When monoclinic strontium chromium oxide (SrCr₄O₆) (space group P2₁/m, no. 11) is calculated with r2SCAN+U (remark: the magnetic order is undecided), the net spin moment is 0.00 μ_B/atom.

We ran r²SCAN on cubic Li-Dy-Pb compound LiDyPb (space group F4̄3m, no. 216) (remark: 4f moments left out) and found that its net spin moment is 0.00 μ_B/atom.

We ran r²SCAN on cubic Sc-Pt-Ga compound Sc₄Pt₆Ga₇ (space group Im3̄m, no. 229) and found that its net spin moment is 0.00 μ_B/atom.

When orthorhombic calcium cadmium tin sulfide (Ca₂CdSnS₄) (space group Pmmm, no. 47) is calculated with vdW-DF-cx, the net spin moment is 0.00 μ_B/atom.

When cubic rubidium lithium gallium fluoride (Rb₂LiGaF₆) (space group Fm3̄m, no. 225) is calculated with GGA-PBEsol, the net spin moment is 0.00 μ_B/atom.

When orthorhombic MnFeO₂(OH)₂ (space group Fdd2, no. 43) is calculated with r²SCAN, the net spin moment is 0.12 μ_B/atom.

When rock-salt magnesium telluride is calculated with HSE06, the net spin moment is 0.00 μ_B/atom.

We ran r²SCAN on orthorhombic Fe-Al compound FeAl₆ (space group Cmcm, no. 63) and found that its net spin moment is 0.00 μ_B/atom.